{"compound": "bare m-WO3(001) surface", "system": "ordered monolayer of the sulfonic acid C18H38O3S (R-SO3H → RSO3* + H*, R = octadecyl, H* on a surface anion), surface density 1.84 molecules per nm², 1 in each cell", "method": "r2SCAN+rVV10 on rev-vdW-DF2 geometries", "remark": "not checked against measurements; protons moved, so the layer isn't quite the equation's product", "reaction energy per molecule (from the uncoated surface and the gas, negative if favourable) [eV]": -2.72}
{"compound": "F-covered Pt(111) (0.9 F atoms per nm² on the terrace)", "system": "etch step *Pt + *F → PtF(g) (the Pt is an adatom, and takes F from the terrace), cell area 1.07 nm²", "method": "r2SCAN+rVV10", "remark": "not checked against measurements; another form of the site takes a further ligand with no barrier; its electronic state is in doubt; the open-shell product is less sure; the saddle may be that of another motion", "overall barrier (largest rise from any state to a later one, desorption included) [eV]": 4.94}
{"compound": "elementary step cyclo[C(CHCH3)CHCHCHCH]* + O* -> cyclo[C(CHCH2)CHCHCHCH]* + OH* on the Ru(10-11) surface", "method": "harmonic transition-state theory on RPBE//rev-vdW-DF2", "log10 of the forward rate constant in s⁻¹ (200 °C, per site at unit coverages)": -0.6, "log10 of the forward rate constant in s⁻¹ (300 °C, per site at unit coverages)": 1.7, "log10 of the forward rate constant in s⁻¹ (400 °C, per site at unit coverages)": 3.3, "log10 of the backward rate constant in s⁻¹ (300 °C, per site at unit coverages)": 4.5}
{"compound": "interstitial H near the interface of monoclinic HfO2(001) on amorphous SiO2", "system": "1.6 Å into the amorphous SiO2 from interface 1, bonded to 1 O at charge +1, bonded to 1 Si at charge -1", "method": "HSE", "remark": "one site in one model", "net spin moment (charge state +1) [μB]": 0.00, "length of the H atom's shortest bond, to O (charge state +1) [Å]": 0.963, "intrinsic atomic orbital (IAO) charge of the H atom (charge state +1) [e]": 0.41}
{"compound": "CHCHCCHC* → CHCCHC* + CH* on Ni(111)", "method": "harmonic transition-state theory on optB88-vdW//rev-vdW-DF2", "remark": "the same calculation in rev-vdW-DF2 missed its lab check on barriers; the barrier may be too low, as DFT didn't follow the whole path", "log10 of the forward rate constant in s⁻¹ (200 °C)": 0.1, "log10 of the forward rate constant in s⁻¹ (300 °C)": 2.4, "log10 of the forward rate constant in s⁻¹ (400 °C)": 4.0, "log10 of the backward rate constant in s⁻¹ (300 °C, per site at unit coverages)": 3.7}
{"compound": "amorphous In-Ga-Zn oxide (In:Ga:Zn = 1:1:4)", "system": "Zn atom (bonded to 4 O; 3.77 Å from the defect) at an O vacancy holding one H (charge +1; as H on metal; the missing O was bonded to 4 Zn; nearest metals Zn at 1.9 Å, Zn at 2.1 Å, Zn at 2.4 Å, Zn at 2.8 Å and Zn at 2.9 Å)", "method": "HSE06 on r2SCAN geometries", "remark": "such values missed their lab check; a learned potential made the glass", "quadrupole coupling C_Q of ⁶⁷Zn [MHz]": 21.8}
{"compound": "bilayer of α-In2Se3-type Ga2Se3 (fourfold side down) in AbBcA BcCaB stacking", "system": "bottom-up stacking notation, uppercase anions", "method": "rev-vdW-DF2", "remark": "not checked against measurements; rough, as the gap is nearly or fully closed", "electrostatic potential step (vacuum above minus below) [mV]": -1967.0, "interlayer shear mode of rigid layers [cm-1]": 13.8, "interlayer breathing mode of rigid layers [cm-1]": 22.1}
{"compound": "amorphous Si36F8O68 representing fluorosilicate glass (SiOF) with 7 at.% F", "system": "reaction Si-F + HBr → Si-Br + HF of one molecule with one Si-F bond, evaluated at one typical 1.58 Å bond, with the attacked Si centre forming one Si–F bond (1.58 Å) and three Si–O bonds (1.60, 1.62, 1.62 Å), and the displaced F linked to 1 Si", "method": "transition-state theory on r2SCAN+rVV10", "remark": "not checked against measurements; the glass is a bond-switching model; no tunnelling or back reaction", "log10 of the prefactor in s⁻¹ (including the zero-point term, 900 °C)": 11.4}
{"compound": "monoclinic (P21/c) Hf0.5Zr0.5O2 with Gd on 6.25% of the cation sites and compensating vacancies on 1.56% of the O sites", "system": "clamped to the polar phase's (001) plane at 0% biaxial strain, in its own lowest orientation, one quasi-random Hf15Zr15Gd2O63 cell", "method": "r2SCAN+rVV10", "effective coordination number of Gd": 6.8, "mean bond length of Gd [Å]": 2.291, "effective coordination number of Hf": 6.6, "mean bond length of Hf [Å]": 2.122, "effective coordination number of Zr": 6.6, "mean bond length of Zr [Å]": 2.136}
{"compound": "diamond-cubic Ge", "system": "F interstitial (F_i), minimum-energy configuration at every charge state", "method": "HSE", "lowest principal value of the elastic dipole (positive if it expands the crystal) (charge +1, Fermi level at the valence band top) [eV]": 4.5, "middle principal value of the elastic dipole (positive if it expands the crystal) (charge +1, Fermi level at the valence band top) [eV]": 4.6, "highest principal value of the elastic dipole (positive if it expands the crystal) (charge +1, Fermi level at the valence band top) [eV]": 16.0}
{"compound": "CHCHCHCHCHO* + O* -> CHCCHCHCHO* + OH* on Mo (110)", "method": "RPBE//rev-vdW-DF2", "activation barrier from the separately adsorbed reactants [eV]": 1.74}
{"compound": "α-quartz SiO2(0001) with 9.7 geminal silanols per nm²", "system": "C atom (in C12H33N4Zr; bonded to 3 H and N; one of 4 alike) of reacted Zr(NEtMe)4 (turned into C12H33N4Zr (with H from the slab, on O)), coverage 0.70 per nm²", "method": "PBEsol ΔSCF on r2SCAN+rVV10 geometries", "remark": "not checked against measurements; other products may be lower", "core-level C 1s binding-energy shift (relative to C bonded to 3 H and N in gaseous Zr(NEtMe)4) [eV]": -0.05}
{"compound": "4H-SiC", "system": "O interstitial (O_i), 4H polytype, charge -1, spin 1/2, about Cs symmetry, nucleus: Si with 4 C at 1.87 to 1.89 Å, 2.73 Å from the atom with the most spin, mean of 2 alike", "method": "r2SCAN on HSE06 geometries", "remark": "this charge is never the stable one; probably depends on the cell's size", "net spin on the atom (in its Voronoi cell) [electrons]": 0.055}
{"compound": "3C-SiC crystal (F-43m) with 3.0×10²¹ phosphorus atoms per cubic centimeter incorporated on 6.25% of its silicon sites", "system": "periodic neutral impurities, r2SCAN lattice of the undoped host, spin-orbit coupling neglected", "method": "TASK on r2SCAN geometries", "remark": "not checked against measurements", "number of free electrons per dopant": 1}
{"compound": "first-order saddle point on the gas-phase ligand-exchange pathway from NbF5 + SiCl4 to NbClF4 + SiCl3F", "system": "along the singlet reaction coordinate", "method": "ωB97X-D3(BJ)", "Si-F distance (forming bond) [Å]": 1.78, "Si-F Mayer bond order (forming bond)": 0.67}
{"compound": "wurtzite GaN alloyed with Sr and Hf at 4.17% and 4.17% of the cation sites, respectively", "system": "zero stress, one Ga44Sr2Hf2N48 special quasirandom structure (SQS)", "method": "r²SCAN", "remark": "not checked against measurements", "static permittivity perpendicular to c (at fixed strain)": 10.12, "static permittivity along c (at fixed strain)": 11.60}
{"compound": "the gas-phase dissociative electron attachment e⁻ + SiH2(NSi2H6) → SiH2⁻ + NSi2H6", "method": "r2SCAN-D4//ωB97X-D3(BJ)", "remark": "not checked against measurements", "thermochemical threshold energy at 0 K [eV]": 2.45}
{"compound": "interstitial oxygen at the coincidence interface joining the (110) face of tetragonal WSi2 to the tantalum-terminated (0001) face of TaN in the WC structure", "system": "one solute atom per 0.71 nm², with TaN strained 3.1% and 2.3% to fit a 4:9 surface-cell match at 0.2° rotation", "method": "r²SCAN", "remark": "not checked against measurements; an idealized interface, with no sites tried inside the TaN; the host has moments that may be an artifact; the conductor would break within itself first", "free-surface segregation energy from an interstitial site in bulk WSi2 (negative if bound) (solute on the WSi2 fracture surface) [eV]": -4.95}
{"compound": "monoclinic (P21/c) ZrO2 with Ca on 3.12% of the cation sites and Nb on 6.25% of the cation sites", "system": "stress-free, one quasi-random Zr29Nb2CaO64 cell", "method": "r²SCAN", "remark": "not checked against measurements", "mean optical permittivity": 4.92}
{"compound": "amorphous oxide with a metal composition of In:Ga:Zn = 2:3:1", "system": "O atom (bonded to 1 In and 2 Ga; 2.45 Å from the defect) at an O vacancy holding one H (charge -1; as H on metal; the missing O was bonded to 1 In, 2 Ga and 1 Zn; nearest metals Zn at 1.5 Å, Ga at 1.8 Å, Ga at 2.1 Å, Zn at 2.6 Å and In at 3.6 Å)", "method": "r²SCAN", "remark": "not checked against measurements; a learned potential made the glass; metals trap two of the electrons, and in HSE06 such forms are almost never as stable as charge +1; without the cell's charged background, about 0.2 eV higher per unit of positive charge; with the core hole its sign may differ", "initial-state O 1s binding-energy shift (relative to its element's mean in the defect-free film) [eV]": -0.04, "initial-state O 1s binding-energy shift (relative to the same atom without the defect) [eV]": 0.43}
{"compound": "diamond cubic Si", "space_group": "Fd-3m", "system": "Zn on Si's site next to a vacancy of Si, in its lowest form at each charge", "method": "r²SCAN", "relaxation volume (charge 0) [Å³]": -24.0, "slope of the formation energy with tensile biaxial strain in the (001) plane (charge 0) [meV/%]": 184, "slope of the formation energy with tensile strain under uniaxial stress along [110] (charge 0, minimum over orientations) [meV/%]": 46, "slope of the formation energy with tensile strain under uniaxial stress along [110] (charge 0, maximum over orientations) [meV/%]": 127}
{"compound": "N dopant at the O site of amorphous In-Ga-O with cation ratio In:Ga = 2:1", "system": "O site, first-shell In at 2.12, 2.15, 2.24 and 2.26 Å in the undefected cell", "method": "HSE", "remark": "a learned potential made the glass; not checked against measurements, and a related check on crystals missed; a single hole may be bound too weakly; one site in one model", "transition level below conduction band (+1/0) [eV]": 0.10, "transition level below conduction band (0/-1) [eV]": 0.60, "transition level above valence band (+1/0) [eV]": 2.28, "transition level above valence band (0/-1) [eV]": 1.78}
{"compound": "a free-standing (100) film of 5 cation layers cut from polar orthorhombic (Pca21) ZrO2", "system": "polar axis c, bare", "method": "r2SCAN+rVV10", "remark": "not checked against measurements; it may have no barrier to the lower form; only metastable", "polar displacement in the film's middle as a share of the bulk's (along the bulk's direction) [%]": 65, "polar displacement of the cations relative to the anions in the film's middle (in-plane magnitude) [Å]": 0.189, "polar displacement of the cations relative to the anions in the film's middle (out-of-plane magnitude) [Å]": 0.000}
{"compound": "the reaction (CH3)2NNH2* → CH3N(CH2)NH2* + H* on Mo/N-terminated β-Mo2N(001)", "method": "harmonic transition-state theory on rev-vdW-DF2", "remark": "this method missed its lab check on barriers", "log10 of the forward rate constant in s⁻¹ (200 °C)": 7.2, "log10 of the forward rate constant in s⁻¹ (300 °C)": 8.1, "log10 of the forward rate constant in s⁻¹ (400 °C)": 8.8, "log10 of the backward rate constant in s⁻¹ (300 °C, per site at unit coverages)": 2.6, "log10 of the reaction probability per collision from the gas (300 °C)": 0.0}
{"compound": "clean tungsten (110) surface", "system": "reaction MoCl5 → MoCl4* + Cl* at a full inhibitor layer of 1,3-dimethylimidazol-2-ylidene (bound by IMe → C5H7N2* + ½ H2; 3.4 per nm²), less one molecule per cell,, supercell area of 1.48 nm²", "method": "optB88-vdW//r2SCAN+rVV10", "remark": "not checked against measurements", "reaction energy (from the separated reactants to the adsorbed products) [eV]": -5.07}
{"compound": "thermal ALD of NbSi2 on Si-terminated NbSi2(10-12) from NbH3Cp2, then SiH2Cl2", "system": "doses: 10 Pa for 2 s then 100 Pa for 10 s, with 5 s purges", "method": "a mean-field microkinetic model on r2SCAN+rVV10//rev-vdW-DF2 (worse than guessing on published processes)", "remark": "this model missed its lab check; the model has no sink for the precursor's carbon, so any that stays limits growth; some by-products' volatility is assumed; saturation is unsure, as dense layers rebuild the surface; no growth of NbSi2, with solid SiC favoured; that may be false, as this functional puts deposition too far uphill", "net Nb growth per cycle (200 °C) [atoms/nm²]": 0.00, "net Si growth per cycle (200 °C) [atoms/nm²]": 0.00, "net Nb growth per cycle (300 °C) [atoms/nm²]": 0.00, "net Si growth per cycle (300 °C) [atoms/nm²]": 0.00, "net Nb growth per cycle (400 °C) [atoms/nm²]": 0.00, "net Si growth per cycle (400 °C) [atoms/nm²]": 0.00}
{"compound": "dissociation of SiH3Cl* into SiH3* and Cl* on Si-terminated hexagonal MoSi2(10-11)", "method": "r2SCAN+rVV10//rev-vdW-DF2", "remark": "the same calculation in rev-vdW-DF2 missed its lab check; the saddle is mainly another motion than the bond's breaking; further bonds break past the saddle", "activation barrier from the adsorbed reactant [eV]": 0.22, "energy of the transition state relative to the gas-phase reactant [eV]": -0.12}
{"compound": "gas-phase dissociative electron attachment e⁻ + c-C5F10 → C5F9 (SMILES F[C]1C(F)(F)C(F)(F)C(F)(F)C1(F)F) + F⁻", "system": "parent molecule: decafluorocyclopentane", "method": "PBE0-D3(BJ)//ωB97X-D3(BJ)", "remark": "not checked against measurements", "thermochemical threshold energy at 0 K [eV]": 1.35}
{"compound": "Si3N4-on-silicon system with (001) substrate orientation", "system": "Si atom (bonded to 3 N at 1.69 to 1.78 Å and 1 Si at 2.31 Å; 2.5 Å from the defect's centre; 1.2 Å into the amorphous Si3N4 from the interface) at an N vacancy (charge -1; 3.3 Å into the amorphous Si3N4 from the interface) in a stack", "method": "r2SCAN ΔSCF on HSE06 geometries", "remark": "atoms' shifts narrowly missed their lab check; one small model of the interface; the frozen core made Si's shifts 12% too large in test molecules; includes this model's interface dipole", "core-level Si 2p binding-energy shift (relative to the mean line inside the Si without the defect) [eV]": 0.97}
{"compound": "single adsorbed Rh atom on Rh(111) surface-alloyed with Sb to 25% of the top layer", "method": "RPBE", "remark": "the same calculation in r2SCAN+rVV10 missed its lab check on metal adatoms; the added element's arrangement is assumed", "adsorption energy from the free atom (negative if bound) [eV]": -3.352}
{"compound": "fluorite-type LuH2", "space_group": "Fm-3m", "system": "r2SCAN structure", "method": "HSE", "mean Fermi velocity [×10⁵ m/s]": 8.99}
{"compound": "La,Ge-codoped polar orthorhombic (Pca2_1) HfO2 with La on 12.5% and Ge on 6.25% of the cation sites and compensating vacancies on 3.12% of the O sites", "system": "zero stress, single Hf26La4Ge2O62 SQS, single domain, axis 1 ∥ long axis, axis 3 ∥ P (fluorite reference)", "method": "HSE", "remark": "not checked against measurements; the polar phase is strongly distorted", "elastic constant C11 [GPa]": 202, "elastic constant C22 [GPa]": 349, "elastic constant C33 [GPa]": 317, "elastic constant C23 [GPa]": 129, "elastic constant C13 [GPa]": 54, "elastic constant C12 [GPa]": 103}